DFT results

O vacancy plus 2 Cl near the a-SiO2/a-InGaZnO4 heterointerface, model 2, 1.2 Å into the a-InGaZnO4 from interface 1
functional: HISS
remark: one site in one model; the defect moves or rebonds away from this site; a nearby site is lower; a lower structure may be missing; includes a wider rearrangement of the stack; not checked against measurements
−ΔE for the capture of 2 free Cl atoms, with q = +2 before and after capture: 2.06 eV
energy released on binding 2 free Cl atoms, for E_F = E_VBM of amorphous InGaZnO4: 2.06 eV
−ΔE for the capture of 2 free Cl atoms, E_F at midgap of a-InGaZnO4: 2.33 eV